When amorphous Zn58Ga22W20 oxide is calculated with DFT-r2SCAN (remark: a learned potential made the glass), the static dielectric constant is 13.0.
We ran r2SCAN+rVV10 on amorphous Ge15P15Se35Te35 (remark: a learned potential made the glass) and found that its density is 4.586 g/cm³, its Young's modulus is 16.5 GPa, its mean coordination is 2.48, its mean bond length is 2.478 Å and its formation energy is -0.00620 eV/atom.